Calculated properties

At the r2SCAN+rVV10 level, the (100) face of WCd8Hg3Te12 (P1) shows a specific surface energy of 0.38 J m⁻². According to r2SCAN meta-GGA, Co4Fe3Ge2 (P-3m1) has a V/N of 11.6 Å3/atom. At the r2SCAN meta-GGA level, Pd5LaP2 (Immm) shows a ΔH_f of -0.83 eV per atom. According to HSEsol, TiLaSbO6 (P312) has a magnetization M of 0.00 μB per atom.